First-principles data

| crystal | system | functional | remark | result |
|---|---|---|---|---|
| Si diffusion along the Σ13 (510)[001] symmetric tilt grain boundary in fcc Al | - | RPBE | the same calculation in r2SCAN missed its lab check; may depend on the cell's width | Q = E_f + E_m along [001] (E_f = 0 if no defect must form) 0.31 eV; change in diffusion activation energy from bulk to boundary (direction of lowest activation energy) -0.81 eV; activation enthalpy of s·δ·D_gb relative to volume diffusion, lowest-energy direction -1.14 eV |
| Cl diffusion along the Σ5 (001) twist grain boundary in bcc Mo | - | DFT-PBEsol | the same calculation in r2SCAN missed its lab check | Q = E_f + E_m along [310] (E_f = 0 if no defect must form) 1.47 eV; Q = E_f + E_m along [-130] (E_f = 0 if no defect must form) 1.47 eV; change in diffusion activation energy from bulk to boundary (direction of lowest activation energy) -1.69 eV; activation enthalpy of s·δ·D_gb relative to volume diffusion, lowest-energy direction -3.58 eV |
| migration of Ta along a Σ3 [1-10](111) symmetric tilt grain boundary in fcc-Cu | - | DFT-r2SCAN | this method missed its lab check | Q = E_f + E_m along [1-10] (E_f = 0 if no defect must form) 1.82 eV; Q = E_f + E_m along [11-2] (E_f = 0 if no defect must form) 1.82 eV; change in diffusion activation energy from bulk to boundary (direction of lowest activation energy) -0.07 eV; activation enthalpy of s·δ·D_gb relative to volume diffusion, lowest-energy direction -0.08 eV |
| Hf diffusion in bulk hcp Ru | - | DFT-PBEsol | the same calculation in r2SCAN missed its lab check | Q (formation + migration) 5.12 eV |
| W diffusion along the Σ3 (112)[1-10] symmetric tilt grain boundary in fcc Ir | - | DFT-r2SCAN | this method missed its lab check | Q = E_f + E_m along [1-10] (E_f = 0 if no defect must form) 3.51 eV; Q = E_f + E_m along [11-1] (E_f = 0 if no defect must form) 3.65 eV; change in diffusion activation energy from bulk to boundary (direction of lowest activation energy) -1.35 eV; activation enthalpy of s·δ·D_gb relative to volume diffusion, lowest-energy direction -1.40 eV |
| N diffusion along the coincidence-site-lattice interface between Rh(111) and β-Si3N4(0001) | lattices matched 25:3 by surface cells, in-plane rotation 30°, Si3N4 lattice strained to fit by 2% and 2% | DFT-PBEsol | the same calculation in r2SCAN missed its lab check; an idealized interface | Q = E_f + E_m along [-101] (E_f = 0 if no defect must form) 1.33 eV; Q = E_f + E_m along [1-21] (E_f = 0 if no defect must form) 1.33 eV; change in diffusion activation energy from bulk to boundary (direction of lowest activation energy) -0.06 eV; activation enthalpy of s·δ·D_gb relative to volume diffusion, lowest-energy direction -1.12 eV |
| O diffusion along the coincidence interface of Cu(001) with TiN(001) | lattices matched 13:9 by surface cells, in-plane rotation 33.7°, TiN lattice strained to fit by 1.5% and 1.5% | RPBE | the same calculation in r2SCAN missed its lab check; an idealized interface | Q = E_f + E_m along [110] (E_f = 0 if no defect must form) 0.90 eV; Q = E_f + E_m along [-110] (E_f = 0 if no defect must form) 0.90 eV; change in diffusion activation energy from bulk to boundary (direction of lowest activation energy) 0.44 eV; activation enthalpy of s·δ·D_gb relative to volume diffusion, lowest-energy direction -1.50 eV |
| O diffusion along the coincidence-site-lattice interface between Ir(111) and β-Si3N4(0001) | lattices matched 25:3 by surface cells, in-plane rotation 30°, Si3N4 lattice strained to fit by 3.2% and 3.2% | RPBE | the same calculation in r2SCAN missed its lab check; an idealized interface; metastable, as the host can rebuild around the defect; some host atoms leave their sites in the lowest form | Q = E_f + E_m along [-101] (E_f = 0 if no defect must form) 2.44 eV; Q = E_f + E_m along [1-21] (E_f = 0 if no defect must form) 2.44 eV; change in diffusion activation energy from bulk to boundary (direction of lowest activation energy) -0.19 eV; activation enthalpy of s·δ·D_gb relative to volume diffusion, lowest-energy direction -3.79 eV |
| interfacial diffusion of Zn at the Cu(111)/Ru(0001) coincidence interface | coincidence lattice with 13:12 surface cells, θ = 16.1°, ε(Ru) = -2.7%, -2.7% | DFT-PBEsol | the same calculation in r2SCAN missed its lab check; an idealized interface | Q = E_f + E_m along [-101] (E_f = 0 if no defect must form) 1.66 eV; Q = E_f + E_m along [1-21] (E_f = 0 if no defect must form) 1.66 eV; change in diffusion activation energy from bulk to boundary (direction of lowest activation energy) -0.35 eV; activation enthalpy of s·δ·D_gb relative to volume diffusion, lowest-energy direction -0.47 eV |
| GB diffusion of B in the Σ5 (210)[001] symmetric tilt GB of fcc Rh | - | DFT-PBEsol | the same calculation in r2SCAN missed its lab check | Q = E_f + E_m along [001] (E_f = 0 if no defect must form) 1.46 eV; Q = E_f + E_m along [1-20] (E_f = 0 if no defect must form) 1.96 eV; change in diffusion activation energy from bulk to boundary (direction of lowest activation energy) -0.84 eV; activation enthalpy of s·δ·D_gb relative to volume diffusion, lowest-energy direction -2.12 eV |
| in-plane Sn diffusion along the coincidence interface between Cu(111) and Si-terminated 3C-SiC(111) | lattices matched 13:9 by surface cells, in-plane rotation 13.9°, SiC lattice strained to fit by -1.4% and -1.4% | DFT-r2SCAN | this method missed its lab check; an idealized interface | Q = E_f + E_m along [-101] (E_f = 0 if no defect must form) 1.69 eV; Q = E_f + E_m along [1-21] (E_f = 0 if no defect must form) 1.69 eV; change in diffusion activation energy from bulk to boundary (direction of lowest activation energy) 0.01 eV; activation enthalpy of s·δ·D_gb relative to volume diffusion, lowest-energy direction -0.27 eV |
| O diffusion along the coincidence interface of Mo(110) with N-terminated wurtzite AlN(000-1) | lattices matched 6:5 by surface cells, in-plane rotation 19.5°, AlN lattice strained to fit by 1.4% and -0.6% | RPBE | the same calculation in r2SCAN missed its lab check; an idealized interface | Q = E_f + E_m along [-111] (E_f = 0 if no defect must form) 2.16 eV; Q = E_f + E_m along [1-12] (E_f = 0 if no defect must form) 2.16 eV |
| Cl diffusion along the coincidence interface of Cu(111) with Al-terminated wurtzite AlN(0001) | lattices matched 13:9 by surface cells, in-plane rotation 13.9°, AlN lattice strained to fit by -2.2% and -2.2% | DFT-PBEsol | the same calculation in r2SCAN missed its lab check; an idealized interface; may depend on the cell's width | Q = E_f + E_m along [-101] (E_f = 0 if no defect must form) 1.95 eV; Q = E_f + E_m along [1-21] (E_f = 0 if no defect must form) 1.95 eV; change in diffusion activation energy from bulk to boundary (direction of lowest activation energy) 0.35 eV; activation enthalpy of s·δ·D_gb relative to volume diffusion, lowest-energy direction -1.23 eV |
| Si self-diffusion along the Σ19 (331)[1-10] symmetric tilt grain boundary in diamond-cubic Si | charge 0 | DFT-r2SCAN | not checked against measurements | Q = E_f + E_m along [1-10] (E_f = 0 if no defect must form) 3.14 eV; Q = E_f + E_m along [11-6] (E_f = 0 if no defect must form) 4.27 eV |
| O diffusion along the coherent interface of Cu(111) with two sheets of h-BN | matched at 1:1 surface cells, rotated by 0°, BN strained by 0.7% and 0.7% | r2SCAN+rVV10 | the same calculation in r2SCAN missed its lab check; an idealized interface | Q = E_f + E_m along [-101] (E_f = 0 if no defect must form) 0.61 eV; Q = E_f + E_m along [1-21] (E_f = 0 if no defect must form) 0.61 eV; change in diffusion activation energy from bulk to boundary (direction of lowest activation energy) -0.02 eV; activation enthalpy of s·δ·D_gb relative to volume diffusion, lowest-energy direction -2.03 eV |
| O diffusion along the coincidence interface of Ir(111) with N-terminated WC-type TaN(0001) | matched at 16:13 surface cells, rotated by 13.9°, TaN strained by 2.7% and 2.7% | DFT-PBEsol | the same calculation in r2SCAN missed its lab check; an idealized interface; metastable, as the host can rebuild around the defect; some host atoms leave their sites in the lowest form | Q = E_f + E_m along [-101] (E_f = 0 if no defect must form) 1.84 eV; Q = E_f + E_m along [1-21] (E_f = 0 if no defect must form) 1.84 eV; change in diffusion activation energy from bulk to boundary (direction of lowest activation energy) -0.81 eV; activation enthalpy of s·δ·D_gb relative to volume diffusion, lowest-energy direction -3.28 eV |
| B diffusion along the Σ19 (116)[1-10] symmetric tilt grain boundary in bcc W | - | RPBE | the same calculation in r2SCAN missed its lab check | Q = E_f + E_m along [1-10] (E_f = 0 if no defect must form) 1.40 eV |
| Y migration along the Ti-terminated Rh(111)/TiN(111) coincidence interface | lattices matched 16:13 by surface cells, in-plane rotation 13.9°, TiN lattice strained to fit by -0.4% and -0.4% | RPBE | the same calculation in r2SCAN missed its lab check; an idealized interface | Q = E_f + E_m along [-101] (E_f = 0 if no defect must form) 2.61 eV; Q = E_f + E_m along [1-21] (E_f = 0 if no defect must form) 2.61 eV; change in diffusion activation energy from bulk to boundary (direction of lowest activation energy) -0.29 eV; activation enthalpy of s·δ·D_gb relative to volume diffusion, lowest-energy direction -0.57 eV |
| F diffusion along the coincidence interface of Mo(110) with Ti-terminated TiN(111) | matched at 14:13 surface cells, rotated by 0.8°, TiN strained by 0.2% and -2.7% | RPBE | the same calculation in r2SCAN missed its lab check; an idealized interface | Q = E_f + E_m along [-111] (E_f = 0 if no defect must form) 1.20 eV; Q = E_f + E_m along [1-12] (E_f = 0 if no defect must form) 1.20 eV; change in diffusion activation energy from bulk to boundary (direction of lowest activation energy) 0.49 eV; activation enthalpy of s·δ·D_gb relative to volume diffusion, lowest-energy direction -2.09 eV |
| interfacial diffusion of H at the Ir(111)/α-Al2O3(0001) coincidence interface with Al termination | lattices matched 3:1 by surface cells, in-plane rotation 30°, Al2O3 lattice strained to fit by -1.1% and -1.1% | RPBE | the same calculation in r2SCAN missed its lab check; an idealized interface; the cell's two interfaces act on each other across the thin layer | Q = E_f + E_m along [-101] (E_f = 0 if no defect must form) 0.32 eV; Q = E_f + E_m along [1-21] (E_f = 0 if no defect must form) 0.32 eV |
| Ti diffusion along the coincidence interface of Ru(0001) with N-terminated TiN(111) | matched at 16:13 surface cells, rotated by 13.9°, TiN strained by 0.3% and 0.3% | DFT-PBEsol | the same calculation in r2SCAN missed its lab check; an idealized interface | Q = E_f + E_m along [2-1-10] (E_f = 0 if no defect must form) 4.16 eV; Q = E_f + E_m along [01-10] (E_f = 0 if no defect must form) 4.16 eV; change in diffusion activation energy from bulk to boundary (direction of lowest activation energy) -1.17 eV; activation enthalpy of s·δ·D_gb relative to volume diffusion, lowest-energy direction -3.49 eV |
| Au self-diffusion along the Σ5 (001) twist grain boundary in fcc Au | - | RPBE | the same calculation in r2SCAN missed its lab check | Q = E_f + E_m along [310] (E_f = 0 if no defect must form) 0.36 eV; Q = E_f + E_m along [-130] (E_f = 0 if no defect must form) 0.34 eV |
| N diffusion along the coincidence-site-lattice interface between Cu(111) and β-Si3N4(0001) | lattices matched 9:1 by surface cells, in-plane rotation 0°, Si3N4 lattice strained to fit by -0.3% and -0.3% | RPBE | the same calculation in r2SCAN missed its lab check; an idealized interface | Q = E_f + E_m along [-101] (E_f = 0 if no defect must form) 1.96 eV; Q = E_f + E_m along [1-21] (E_f = 0 if no defect must form) 1.96 eV; change in diffusion activation energy from bulk to boundary (direction of lowest activation energy) 1.10 eV; activation enthalpy of s·δ·D_gb relative to volume diffusion, lowest-energy direction -0.66 eV |
| N diffusion along the coincidence interface of Rh(111) with N-terminated wurtzite AlN(000-1) | lattices matched 4:3 by surface cells, in-plane rotation 30°, AlN lattice strained to fit by -0.1% and -0.1% | RPBE | the same calculation in r2SCAN missed its lab check; an idealized interface | Q = E_f + E_m along [-101] (E_f = 0 if no defect must form) 1.15 eV; Q = E_f + E_m along [1-21] (E_f = 0 if no defect must form) 1.15 eV; change in diffusion activation energy from bulk to boundary (direction of lowest activation energy) 0.02 eV; activation enthalpy of s·δ·D_gb relative to volume diffusion, lowest-energy direction -0.59 eV |